Zr2TiSiO8 (Cmmm) by PBE0 → computed electronic band gap 4.01 eV